amorphous 2:3:1 indium-gallium-zinc oxide, H atom (neighbours Ga at 1.61 Å (which has 3 O), In at 2.08 Å (5 O); nearest O at 2.65 and 2.67 Å) at an O vacancy holding one H (charge 0; as H on metal; the missing O was bonded to 2 In, 1 Ga and 1 Zn; nearest metals In at 1.9 Å, In at 2.0 Å, In at 2.6 Å, In at 2.8 Å and Ga at 3.4 Å)
functional: LAK on r²SCAN geometries
remark: not checked against measurements; a learned potential made the glass; this form is never the stable one in HSE06
¹H isotropic hyperfine coupling constant: 9.5 MHz
smallest-magnitude principal value of the ¹H hyperfine tensor: 8.2 MHz
principal value of A(¹H) with the second-largest magnitude: 8.7 MHz
principal ¹H hyperfine coupling constant of greatest magnitude: 11.8 MHz

amorphous In-Ga-Zn oxide (In:Ga:Zn = 4:1:1), H atom (neighbours Zn at 1.99 Å (which has 4 O), In at 2.21 Å (4 O); nearest O at 2.35 and 2.38 Å) with the most spin in its sphere at interstitial H (charge 0; as H on metal; nearest metals Zn at 2.0 Å, In at 2.2 Å, Zn at 2.6 Å, In at 2.8 Å and In at 3.1 Å)
functional: r²SCAN
remark: a learned potential made the glass; the structure isn't a minimum in HSE06; this form is never the stable one in HSE06
¹H isotropic hyperfine coupling constant: 1063 MHz
smallest-magnitude principal value of the ¹H hyperfine tensor: 1061 MHz
principal value of A(¹H) with the second-largest magnitude: 1062 MHz
principal ¹H hyperfine coupling constant of greatest magnitude: 1066 MHz

amorphous 1:1:4 indium-gallium-zinc oxide, H atom (neighbours Zn at 1.77 Å (which has 4 O), In at 1.94 Å (4 O), Zn at 1.95 Å (3 O); nearest O at 2.54 and 2.61 Å) at an O vacancy holding two H (charge +1; as two H on metals; the missing O was bonded to 2 In and 2 Zn; nearest metals Zn at 2.0 Å, In at 2.0 Å, Zn at 2.2 Å, In at 2.9 Å and Ga at 3.0 Å)
functional: r²SCAN
remark: a learned potential made the glass; the structure isn't a minimum in HSE06; this form is never the stable one in HSE06
¹H isotropic hyperfine coupling constant: 70.1 MHz
smallest-magnitude principal value of the ¹H hyperfine tensor: 67.6 MHz
principal value of A(¹H) with the second-largest magnitude: 68.7 MHz
principal ¹H hyperfine coupling constant of greatest magnitude: 73.9 MHz

InGaZnO₄ (amorphous), H atom (neighbours Zn at 1.78 Å (which has 4 O); nearest O at 2.42 and 2.59 Å) with the most spin in its sphere at interstitial H (charge 0; as H on metal; nearest metals Zn at 1.8 Å, Zn at 2.7 Å, Ga at 3.0 Å, Ga at 3.3 Å and Ga at 3.3 Å)
functional: LAK on r²SCAN geometries
remark: a learned potential made the glass; this form is never the stable one in HSE06
¹H isotropic hyperfine coupling constant: 1104 MHz
smallest-magnitude principal value of the ¹H hyperfine tensor: 1102 MHz
principal value of A(¹H) with the second-largest magnitude: 1104 MHz
principal ¹H hyperfine coupling constant of greatest magnitude: 1106 MHz

amorphous In-Zn oxide (In:Zn = 1:2), H atom (neighbours Zn at 1.64 Å (which has 3 O), Zn at 1.73 Å (3 O); nearest O at 2.65 and 2.77 Å) at an O vacancy holding one H (charge 0; as H on metal; the missing O was bonded to 1 In and 3 Zn; nearest metals Zn at 2.0 Å, Zn at 2.2 Å, Zn at 2.3 Å, In at 2.4 Å and Zn at 2.7 Å)
functional: LAK on r²SCAN geometries
remark: not checked against measurements; a learned potential made the glass; it may ionize in a larger cell; this form is never the stable one in HSE06
¹H isotropic hyperfine coupling constant: 27.4 MHz
smallest-magnitude principal value of the ¹H hyperfine tensor: 23.9 MHz
principal value of A(¹H) with the second-largest magnitude: 24.3 MHz
principal ¹H hyperfine coupling constant of greatest magnitude: 33.8 MHz

In-Zn-O in the amorphous phase (In:Zn at. ratio 1:1), H atom (neighbours Zn at 1.76 Å (which has 4 O), Zn at 1.83 Å (4 O); nearest O at 2.39 and 2.43 Å) with the most spin in its sphere at interstitial H (charge 0; as H on metal; nearest metals Zn at 1.8 Å, Zn at 1.8 Å, In at 2.9 Å, In at 3.0 Å and Zn at 3.2 Å)
functional: HSE06 on r²SCAN geometries
remark: a learned potential made the glass; the structure isn't a minimum in HSE06; this form is never the stable one in HSE06
¹H isotropic hyperfine coupling constant: 863 MHz
smallest-magnitude principal value of the ¹H hyperfine tensor: 860 MHz
principal value of A(¹H) with the second-largest magnitude: 865 MHz
principal ¹H hyperfine coupling constant of greatest magnitude: 865 MHz

amorphous 1:2:1 indium-gallium-zinc oxide, H atom (neighbours Zn at 1.72 Å (which has 4 O); nearest O at 2.29 and 2.31 Å) with the most spin in its sphere at interstitial H (charge 0; as H on metal; nearest metals Zn at 1.7 Å, Ga at 2.3 Å, Ga at 2.6 Å, Ga at 2.9 Å and Ga at 3.0 Å)
functional: HSE06 on r²SCAN geometries
remark: a learned potential made the glass; this form is never the stable one in HSE06
¹H isotropic hyperfine coupling constant: 1081 MHz
smallest-magnitude principal value of the ¹H hyperfine tensor: 1079 MHz
principal value of A(¹H) with the second-largest magnitude: 1080 MHz
principal ¹H hyperfine coupling constant of greatest magnitude: 1083 MHz

amorphous Ga-Zn oxide (Ga:Zn = 1:1), H atom (neighbours Ga at 1.70 Å (which has 3 O), Ga at 1.75 Å (2 O); nearest O at 2.72 and 2.80 Å) at an O vacancy holding one H (charge 0; as H on metal; the missing O was bonded to 2 Ga and 1 Zn; nearest metals Ga at 1.6 Å, Ga at 1.9 Å, Zn at 2.5 Å, Zn at 3.0 Å and Zn at 3.3 Å)
functional: LAK on r²SCAN geometries
remark: not checked against measurements; a learned potential made the glass; this form is never the stable one in HSE06
¹H isotropic hyperfine coupling constant: 108 MHz
smallest-magnitude principal value of the ¹H hyperfine tensor: 101 MHz
principal value of A(¹H) with the second-largest magnitude: 103 MHz
principal ¹H hyperfine coupling constant of greatest magnitude: 121 MHz

amorphous In-Ga-Zn oxide (In:Ga:Zn = 3:2:1), H atom (neighbours Zn at 1.77 Å (which has 5 O), In at 2.19 Å (4 O); nearest O at 2.54 and 2.70 Å) at an O vacancy holding one H (charge 0; as H on metal; the missing O was bonded to 1 In, 2 Ga and 1 Zn; nearest metals In at 1.8 Å, Ga at 2.0 Å, Zn at 2.2 Å, Ga at 2.5 Å and Ga at 3.5 Å)
functional: HSE06 on r²SCAN geometries
remark: not checked against measurements; a learned potential made the glass; it may ionize in a larger cell; this form is never the stable one in HSE06
¹H isotropic hyperfine coupling constant: 287 MHz
smallest-magnitude principal value of the ¹H hyperfine tensor: 283 MHz
principal value of A(¹H) with the second-largest magnitude: 284 MHz
principal ¹H hyperfine coupling constant of greatest magnitude: 296 MHz

In-Ga-O in the amorphous phase (In:Ga at. ratio 1:2), H atom (neighbours Ga at 1.58 Å (which has 3 O), In at 2.20 Å (5 O); nearest O at 2.69 and 2.73 Å) at an O vacancy holding one H (charge 0; as H on metal; the missing O was bonded to 2 In and 1 Ga; nearest metals Ga at 1.6 Å, In at 2.2 Å, In at 2.7 Å, Ga at 3.1 Å and Ga at 3.4 Å)
functional: r²SCAN
remark: not checked against measurements; a learned potential made the glass; this form is never the stable one in HSE06
¹H isotropic hyperfine coupling constant: 33.1 MHz
smallest-magnitude principal value of the ¹H hyperfine tensor: 30.0 MHz
principal value of A(¹H) with the second-largest magnitude: 31.4 MHz
principal ¹H hyperfine coupling constant of greatest magnitude: 37.9 MHz

amorphous 1:1:2 indium-gallium-zinc oxide, H atom (neighbours Ga at 1.61 Å (which has 3 O); nearest O at 2.63 and 2.90 Å) at an O vacancy holding one H (charge 0; as H on metal; the missing O was bonded to 1 In, 1 Ga and 2 Zn; nearest metals Ga at 1.8 Å, Zn at 2.3 Å, In at 2.5 Å, Zn at 2.5 Å and Ga at 3.4 Å)
functional: r²SCAN
remark: not checked against measurements; a learned potential made the glass; this form is never the stable one in HSE06
¹H isotropic hyperfine coupling constant: 44.3 MHz
smallest-magnitude principal value of the ¹H hyperfine tensor: 37.2 MHz
principal value of A(¹H) with the second-largest magnitude: 37.8 MHz
principal ¹H hyperfine coupling constant of greatest magnitude: 57.9 MHz

Ga₂O₃ (amorphous), H atom (neighbours Ga at 1.58 Å (which has 3 O), Ga at 1.73 Å (5 O); nearest O at 2.46 and 2.48 Å) at an O vacancy holding one H (charge 0; as H on metal; the missing O was bonded to 3 Ga; nearest metals Ga at 2.2 Å, Ga at 2.4 Å, Ga at 2.6 Å, Ga at 3.1 Å and Ga at 3.3 Å)
functional: LAK on r²SCAN geometries
remark: not checked against measurements; a learned potential made the glass; this form is never the stable one in HSE06
¹H isotropic hyperfine coupling constant: 10.7 MHz
smallest-magnitude principal value of the ¹H hyperfine tensor: 9.4 MHz
principal value of A(¹H) with the second-largest magnitude: 10.3 MHz
principal ¹H hyperfine coupling constant of greatest magnitude: 12.5 MHz